Computed values

1. WC (tungsten monocarbide) [P6̄m2, No. 187], solute Ir atoms, Δμi ≤ 0 and vacancy E_f ≥ 0 as the only bounds on the rich limits, no limits from other compounds: r²SCAN (remark: this method missed its lab check) Q (V_W mechanism, equilibrium, W-rich, from the most stable site) 10.14 eV, equilibrium Ea for W-vacancy-assisted diffusion from the ground-state site, C-rich 9.68 eV